[ωB97M-V/SMD//B3LYP-D4] transition state 2 of the Si(NHSiH₃)(OH)₂-NHSiH₃ + HF₂⁻ reaction in water (Si-N cleavage, silicon nitride cluster model), 3 further explicit waters, etchant at 1 mol/L, associative path; at this point: Si-N breaks: Si-N Wiberg bond order (bond to the leaving group) = 0.17, intrinsic atomic orbital charge on the central Si = 1.89 e, intrinsic atomic orbital charge on the leaving N = -0.99 e